* Sr2Ir (Fm-3m): TM mean Fermi velocity ⟨vF⟩ 3.447 10⁵ m/s
* BaLa2Cd (P4mm, tetragonal): HSE06 (remark: doubtful) mean Fermi velocity ⟨vF⟩ 2.570 10⁵ m/s
* Al3Sn (Pm-3m, cubic): PBEsol (remark: doubtful) mean Fermi velocity ⟨vF⟩ 10.44 10⁵ m/s
* HfSi (P6_3/mmc, hexagonal): r2SCAN+SOC (remark: doubtful) mean Fermi velocity ⟨vF⟩ 5.005 10⁵ m/s
* NiPt (Pm-3m, cubic): HSE06 (remark: doubtful) mean Fermi velocity ⟨vF⟩ 4.554 10⁵ m/s
* MoSi (P4/nmm, tetragonal): LDA (remark: doubtful) mean Fermi velocity ⟨vF⟩ 4.214 10⁵ m/s
* L12 VPt3, [111] axis strained uniaxially by +2%: LAK (remark: doubtful) mean Fermi velocity ⟨vF⟩ 3.141 10⁵ m/s
* NbAg (P4/nmm): TM (remark: doubtful) mean Fermi velocity ⟨vF⟩ 4.948 10⁵ m/s
* Sr2CuSi (R3m, rhombohedral), with the lattice vectors of Sr2CuGa: PBEsol (remark: doubtful) mean Fermi velocity ⟨vF⟩ 2.504 10⁵ m/s
* β-PdCu: LDA mean Fermi velocity ⟨vF⟩ 3.044 10⁵ m/s
* TiTaMoAl (F-43m, cubic): LDA (remark: doubtful) mean Fermi velocity ⟨vF⟩ 2.438 10⁵ m/s
* ZnYGaSn (Pmmm, orthorhombic): r2SCAN+rVV10 (remark: doubtful) mean Fermi velocity ⟨vF⟩ 6.875 10⁵ m/s
* W2IrRu (Cmmm, orthorhombic): rSCAN (remark: doubtful) mean Fermi velocity ⟨vF⟩ 5.712 10⁵ m/s
* PdInAgCu (P4mm, tetragonal), with the lattice vectors of PdAuAgCu: r2SCAN+D3(BJ)-ATM+SOC (remark: doubtful) mean Fermi velocity ⟨vF⟩ 7.719 10⁵ m/s
* hexagonal close-packed Ir: TPSS (remark: doubtful) mean Fermi velocity ⟨vF⟩ 5.242 10⁵ m/s
* L12 Pt3Ag, [110] axis strained uniaxially by +1%: WC+SOC mean Fermi velocity ⟨vF⟩ 3.596 10⁵ m/s
* Li3Zn (P4/mmm, tetragonal): r2SCAN+SOC (remark: doubtful) mean Fermi velocity ⟨vF⟩ 6.591 10⁵ m/s
* GaGe (P4/nmm, tetragonal): r2SCAN (remark: doubtful) mean Fermi velocity ⟨vF⟩ 11.88 10⁵ m/s
* YRhC2 (Amm2, orthorhombic), [010] axis strained uniaxially by -1%: LDA (remark: doubtful) mean Fermi velocity ⟨vF⟩ 3.499 10⁵ m/s
* PdNiAuIn (Pmmm, orthorhombic): rev-vdW-DF2 (remark: doubtful) mean Fermi velocity ⟨vF⟩ 4.006 10⁵ m/s
* Hf2CuGa (Fm-3m, cubic): N12-SX (remark: doubtful) mean Fermi velocity ⟨vF⟩ 4.045 10⁵ m/s
* WPt (Pmma, orthorhombic): TM mean Fermi velocity ⟨vF⟩ 4.025 10⁵ m/s
* ZrGa2Al (P4/mmm, tetragonal): LDA (remark: doubtful) mean Fermi velocity ⟨vF⟩ 6.944 10⁵ m/s
* TiCuZnIn (F-43m, cubic): SCAN mean Fermi velocity ⟨vF⟩ 3.487 10⁵ m/s